{"formula": "C-type Y2O3", "case": "F_O, charge +1, atom: Y with 5 O at 2.19 to 2.31 Å and 1 F at 2.39 Å, 2.4 Å from the defect", "xc": "HSE06 ΔSCF on r2SCAN geometries", "remark": "such values missed their lab check, which had only other elements", "Y 3d XPS chemical shift vs. the equivalent site in the defect-free crystal [eV]": 0.61, "ΔEB(Y 3d) relative to the perfect-crystal Y site average [eV]": 0.58}